- CdSnAsP (R3m, rhombohedral): r2SCAN+rVV10 root mean square atomic displacement (P, ∥ c, 298 K) 0.122 Å, rms thermal displacement of P atoms normal to the c axis at 298 K 0.128 Å
- CsOsIrP2 (I-4m2), 189Os Mössbauer spectrum: r2SCAN meta-GGA nuclear quadrupole coupling constant of osmium 12.67 mm/s, principal EFG component V_zz at the Os site 17.8 ×10²¹ V/m², asymmetry parameter of the electric field gradient at Os 0.00
- Ce2O2IBr (P4mm, tetragonal): r2SCAN+U shifted to the HSE06 gap static refractive index n(0) 1.96, ε_∞ 3.84, index of refraction n for 589 nm light 1.99, zero-frequency electronic birefringence Δn(0) 0.083, Δn(589 nm) 0.089, Abbe's number 38
- Ba2Ag6AuZn (C2/m, monoclinic): r2SCAN meta-GGA modulus of the gold nuclear quadrupole coupling e²Qq/h 388 MHz, frequency of the uppermost Au NQR line 196 MHz
- Ta2Co2Zn (P4/mbm, tetragonal): r2SCAN meta-GGA energy difference E_non-AM − E_AM between the most stable non-altermagnetic and altermagnetic orders 5.2 meV per magnetic atom
- BaSi6N8 (Imm2, orthorhombic): r2SCAN meta-GGA electron polaron mass 2.1 m_0
- Ba4PdAs (P2/m, monoclinic): r2SCAN+rVV10 net spin moment 0.00 μB/atom
- Sr2InNbO6 (P2_1/c, monoclinic), indium monovacancy: HSE06 hybrid DFT ε(+3/+1) − E_v 1.20 eV, ε(+1/0) − E_v 1.47 eV, E_c − ε(+1/0) 3.81 eV
- filled skutterudite NdPt4Ge12: r2SCAN meta-GGA principal EFG component V_zz at the Pt site 8.36 ×10²¹ V/m², asymmetry parameter of the electric field gradient at Pt 0.00
- double perovskite barium magnesium tungstate, substitutional nitrogen on the oxygen site: r2SCAN with HSE06 band edges ε(+3/+2) − E_v 0.46 eV, ε(+2/+1) − E_v 1.27 eV
- NbNiRuRh (Pmmm): r2SCAN meta-GGA 44 component of the elastic stiffness tensor in Voigt notation 172 GPa, 55 component of the elastic stiffness tensor in Voigt notation 168 GPa, 66 component of the elastic stiffness tensor in Voigt notation 172 GPa
- RbHg2AuCl8 (P-1, triclinic): r2SCAN+rVV10 principal EFG component V_zz at the Hg site -53.9 ×10²¹ V/m², asymmetry parameter of the electric field gradient at Hg 0.12